crystal & symmetry & system & theory & remark & result \\
\hline
clean TiN(100) vs. a-SiO₂ with 4.1 OH/nm² & - & initial uptake of isopropoxodimethylaluminium with no inhibitor, 10 Pa precursor partial pressure & transition-state theory on r²SCAN+rVV10 (no better than guessing on published processes) & this method missed its lab check on sticking probabilities; first steps on ideal surfaces, not a film's selectivity; one patch of a glass that a learned potential made; the reference surface relaxed to a lower form; the slab has a lower form; this approach missed its lab check on selectivity; uptake on SiO2 may be too high; uptake on TiN(100) may be too high & log10 of the uptake rate on TiN(100) over that on SiO₂ at 150 °C 0.0; log10 of the uptake rate on TiN(100) over that on SiO₂ at 250 °C 0.0; log10 of the uptake rate on TiN(100) over that on SiO₂ at 350 °C 0.0 \\
the aqueous equilibrium [Co(C2H3O2)(H2O)5]⁺ + C2H3O2⁻ ⇌ [Co(C2H3O2)2(H2O)4] + H2O & - & ligand, in any protonation state: acetate & LC-ωPBE-D3(BJ)/SMD//B3LYP-D4 with no outer waters & the same calculation in ωB97M-V/SMD missed its lab check; the method's mean absolute error on like measurements is 8.8 log units & log10 K_assoc at T = 25 °C 4.6 \\
5-layer stack of WS2 in AbA CaC AbA CaC AcA stacking & - & stacking listed bottom to top, anions in uppercase & LDA & not checked against measurements & change in average atomic-site electrostatic potential from layer 1 to layer 2 (numbered from the bottom up) 90.4 mV; change in average atomic-site electrostatic potential from layer 2 to layer 3 (numbered from the bottom up) -77.1 mV; change in average atomic-site electrostatic potential from layer 3 to layer 4 (numbered from the bottom up) 76.7 mV; change in average atomic-site electrostatic potential from layer 4 to layer 5 (numbered from the bottom up) -12.2 mV \\
N on O's site in amorphous In-Zn oxide (In:Zn = 1:1) & - & - & DD-PBE0 & a learned potential made the glass; not checked against measurements, and a related check on crystals missed; a single hole may be bound too weakly & standard deviation over sites of the effective correlation energy U 0.53 eV \\
Al(C₂H₅)Br₂(ads) → AlBr₂(ads) + C₂H₅(ads) on γ-TiAl(110) with Al termination & - & - & RPBE//rev-vdW-DF2 & this method puts whole depositions too far uphill & ΔrE for separately adsorbed species 0.10 eV \\
bixbyite Sc₂O₃ & - & V_O–V_O, charge-state-specific ground-state geometry & HSE06 & not checked against measurements & formation energy change ΔE_form of the defect in charge state 0 for a -1.5% hydrostatic change in cell volume -6 meV; formation energy change ΔE_form of the defect in charge state 0 for a +1.5% hydrostatic change in cell volume -6 meV; change in defect formation energy at -2% biaxial strain in the (001) plane, most favorable orientation, charge state 0 -65 meV; change in defect formation energy at +2% biaxial strain in the (001) plane, most favorable orientation, charge state 0 -42 meV; formation energy at -1% strain under [110] uniaxial stress relative to the unstrained crystal, charge state 0, energetically most favourable orientation -15 meV; formation energy at +1% strain under [110] uniaxial stress relative to the unstrained crystal, charge state 0, energetically most favourable orientation -20 meV \\
perovskite SrTiO3 with 1 In for Ti and 1 Ta for Ti in 8 formula units & - & lowest arrangement found, stress-free, space group Cm, pseudocubic axes a ≤ b ≤ c, single domain at 0 K and fixed strain & LDA & the same calculation in r2SCAN+rVV10 missed its lab check; a very soft mode makes the permittivity uncertain along one axis; functionals give different space groups; the cell is polar, so this may be a frozen ferroelectric's response; omits the quantum motion that keeps real SrTiO3 non-polar & smallest principal component of the static permittivity tensor 77.3; middle principal value of the diagonalised static permittivity tensor 232; largest eigenvalue of the static dielectric tensor 890 \\
β-Si3N4 & P63/m & Sb on N's site, charge +1, spin 1/2, on the N site with 3 Si at a mean 1.74 Å, about Cs symmetry, nucleus: Si with 4 N at 1.68 to 1.96 Å, 2.61 Å from the atom with the most spin & r²SCAN on HSE06 geometries & this charge is never the stable one; the isotropic part lacks core polarization & isotropic hyperfine constant a(²⁹Si) -11.8 MHz; b(²⁹Si) (A∥ = a + 2b) -12.3 MHz \\
gaseous Ge(iPr)Cl3 & - & name: trichloro(isopropyl)germane & r²SCAN-D4//ωB97X-D3(BJ) & not checked against measurements & vertical ionization potential 10.12 eV; IE_ad 9.42 eV; EA_ad 1.38 eV; anion vertical detachment energy 2.98 eV \\
OSG network (SiCOH) of composition Si₃₂C₁₆O₄₈H₃₂ whose bridging units are 25% CH₂ & - & one Cl2 molecule, static geometry at the minimum-energy site of one simulation cell, centre 3.21 Å from the closest atom of the guest-free glass, closest contact Cl···O = 2.70 Å & r²SCAN+rVV10 & the glass is a bond-switching model; for the intact gas, which may also react with the glass & net AIM charge on the molecule -0.04 e; molecular bond length 2.002 angstrom; max. glass-atom displacement 0.06 angstrom; host strain energy 0.01 eV \\
the first transition state in the aqueous cleavage of the In-Sb bond of InCl2(H2O)-SbH2 (a cluster model of InSb) by water & - & 3 further explicit waters, in pure water, hydrolysis; at this point: H transfer & ωB97M-V/SMD//B3LYP-D4 & - & In–Sb(leaving group) Wiberg bond index 0.81; IAO-derived charge of the indium center 1.08 e; net atomic charge of the leaving Sb from IAO population analysis 0.46 e \\
silicon (111) surface with one CH₃ bonded to every outermost atom & - & surface C atom (bonded to 3 H, and to B of the adsorbate; 2.7 Å above the adsorbate-free surface's top heavy atom) beside reacted BF3 (split into CH3BF2 (with CH3 from the slab, with no bond to the surface) and F (on Si)), surface concentration Γ = 0.87 nm⁻² & PBEsol ΔSCF on r²SCAN+rVV10 geometries & its lab check passed, but had no case like this; other products may be lower & BE(C 1s) relative to E_vac of the surface prior to adsorption (single-line experimental calibration) 289.31 eV \\